Computed values

Ba2LaTaO6 (space group C2/m) | r2SCAN | elastic constant C44: 35.9 GPa | elastic constant C55: 66.1 GPa | elastic constant C66: 29.7 GPa | elastic constant C15: 9.0 GPa | elastic constant C25: -16.6 GPa | elastic constant C35: -14.5 GPa
TiFePtAl (space group F-43m) | r2SCAN | elastic constant C11: 255 GPa | elastic constant C12: 140 GPa | elastic constant C44: 108 GPa
Au3Ag2Pd4 (space group C2/m) | r2SCAN | elastic constant C44: 67.2 GPa | elastic constant C55: 58.0 GPa | elastic constant C66: 61.8 GPa | elastic constant C15: 3.0 GPa | elastic constant C25: -2.1 GPa | elastic constant C35: 4.3 GPa
RuCaF5 (space group P21/c) | r2SCAN | elastic constant C11: 58.9 GPa | elastic constant C12: 58.9 GPa | elastic constant C13: 32.5 GPa | elastic constant C22: 108 GPa | elastic constant C23: 35.6 GPa | elastic constant C33: 89.5 GPa